## sulvanite-type Cu3TaSe4 [P-43m]
HSE results
volume per atom: 23.8 Å^3/atom

## CaAu [Pm-3m]
r²SCAN results
volume per atom: 23.4 Å^3/atom